crystal  symmetry  method  result
CuMg6MnO8  No. 123  r2SCAN+U  magnetic moment on the copper atom 0.52 μ_B; magnetic moment on the manganese atom 4.03 μ_B
HfFe2B2  No. 139  r²SCAN  magnetic moment on the hafnium atom -0.04 μ_B; magnetic moment on the iron atom 2.06 μ_B; magnetic moment on the boron atom -0.05 μ_B
Fe2PdPt  P4/mmm  r²SCAN  magnetic moment on the iron atom 3.28 μ_B; magnetic moment on the palladium atom 0.38 μ_B; magnetic moment on the platinum atom 0.43 μ_B
Sr2MgAl2  No. 71  r²SCAN  magnetic moment on the magnesium atom 0.03 μ_B
C12H16Cl2N4Ni  No. 14  r2SCAN+rVV10  magnetic moment on the nickel atom 1.58 μ_B; magnetic moment on the chlorine atom 0.05 μ_B
Ba2MnRhO6  Fm-3m  r2SCAN+U  magnetic moment on the manganese atom 3.23 μ_B; magnetic moment on the rhodium atom 1.07 μ_B; magnetic moment on the oxygen atom 0.13 μ_B
LaEuH5  No. 109  r²SCAN  magnetic moment on the europium atom 6.57 μ_B
AlPaVO6  No. 149  r²SCAN  magnetic moment on the protactinium atom 0.03 μ_B; magnetic moment on the vanadium atom 0.76 μ_B; magnetic moment on the oxygen atom 0.01 μ_B
EuNpO4  No. 166  r2SCAN+U  magnetic moment on the europium atom 6.02 μ_B; magnetic moment on the neptunium atom 1.83 μ_B
Li2RuO4  No. 91  r²SCAN  magnetic moment on the ruthenium atom 0.93 μ_B
Y3Co8Cu  R3m  r²SCAN  magnetic moment on the copper atom -0.04 μ_B
Cs2LiNpBr6  No. 225  r2SCAN+U  magnetic moment on the neptunium atom 3.76 μ_B
EuPd3Al2  No. 191  r²SCAN  magnetic moment on the europium atom 6.83 μ_B
Na5Cm4Si4O17  I-4  r²SCAN  Cm magnetic moment 6.28 μ_B
ScNi8Au3  R3m  r²SCAN  magnetic moment on the scandium atom -0.09 μ_B
KBe2CrF8  No. 148  r2SCAN+U  magnetic moment on the chromium atom 2.42 μ_B
MgMnAlS4  No. 74  r²SCAN  magnetic moment on the manganese atom 3.79 μ_B
Ca3Ce2UN6  C2/m  r²SCAN  magnetic moment on the cerium atom 0.47 μ_B; magnetic moment on the uranium atom -0.88 μ_B
BaSr2MnBr8  No. 10  r2SCAN+U+rVV10  magnetic moment on the manganese atom 4.58 μ_B
CoRu4Ir4  No. 139  r²SCAN  magnetic moment on the cobalt atom 1.62 μ_B; magnetic moment on the ruthenium atom -0.03 μ_B; magnetic moment on the iridium atom -0.08 μ_B
Mg4CoSn  No. 71  r²SCAN  magnetic moment on the cobalt atom 1.40 μ_B; magnetic moment on the tin atom -0.05 μ_B
MoFe2Ge3  No. 26  r²SCAN  magnetic moment on the molybdenum atom -0.09 μ_B
Sr6FeRu2O12  No. 12  r2SCAN+U  magnetic moment on the iron atom 3.91 μ_B; magnetic moment on the ruthenium atom 1.38 μ_B
RbMnPuCl6  No. 163  r2SCAN+U+rVV10  magnetic moment on the manganese atom 4.50 μ_B; magnetic moment on the plutonium atom -4.70 μ_B; magnetic moment on the chlorine atom 0.04 μ_B
HfTiIrCu  F-43m  r²SCAN  magnetic moment on the titanium atom 0.06 μ_B
Na3LaPu2S6  No. 12  r²SCAN  magnetic moment on the plutonium atom 4.74 μ_B
Mn5NiRh4  P4/mmm  r²SCAN  magnetic moment on the nickel atom 0.99 μ_B
Rb2SrNpO4  No. 10  r2SCAN+U  magnetic moment on the neptunium atom 2.59 μ_B
Cu5PuBr12  No. 12  r2SCAN+rVV10  magnetic moment on the plutonium atom 4.59 μ_B
SrCa2Ag  No. 62  r²SCAN  magnetic moment on the strontium atom 0.05 μ_B; magnetic moment on the calcium atom 0.03 μ_B
SrAg3Co4O12  No. 204  r2SCAN+U  magnetic moment on the cobalt atom 1.87 μ_B; magnetic moment on the oxygen atom -0.08 μ_B
Mn2Pt9Sn  P4/mmm  r²SCAN  magnetic moment on the manganese atom 4.10 μ_B